First-principles data

formula; space group; case; theory; result
ordered Zr0.5Ti0.5O2; No. 119; -; r²SCAN+rVV10; net magnetic moment μ 0.0 Bohr magnetons per atom
InCaN; No. 129; neutral missing N atom; r2SCAN; vacancy-induced Δμ_tot 0.00 μ_B
Cs2Ni3BC13Te4; P-6; -; r2SCAN; net magnetic moment μ 0.0 Bohr magnetons per atom
V2MgRb2Cs4PoO8; No. 82; -; an optimally tuned hybrid (PBE-based, with a spin-orbit correction); calculated lowest direct band gap minus fundamental band gap from the optimally tuned hybrid 0.00 eV
CuNaO; No. 139; -; HSE06; calculated band gap Eg 2.7 eV
Sc5Cs2S6; No. 166; -; r²SCAN+rVV10; "density 3.74 g/cm³; energy above the lowest-energy combination of other phases 73 meV/atom; E_coh per atom 5.06 eV per atom"
Cd4Ag15O20; No. 161; -; r2SCAN; volume per atom 13 Å³/atom
Fe7Co9; Pm-3m; -; r2SCAN; "maximum local moment m_max 3.08 μ_B; μ_0M_s 2.41 T; absolute spin polarisation at the Fermi level 61 %; E(lowest non-FM order) − E(FM) 73 meV per magnetic atom"